DFT results

[r²SCAN+rVV10] Fm-3m ThO2(111) on P21/c La2Si2O7(001): work of separation (WoS) = 0.90 J m⁻², closest atomic contact across the interface = 2.31 angstrom, dipole potential step across the interface = -0.54 eV
[r²SCAN+rVV10] TiC(100)/monoclinic HfZrO4(001) [ferroelectric hafnia (100)] (remark: this method failed a lab check: work of separation): work of separation (WoS) = 2.05 J m⁻²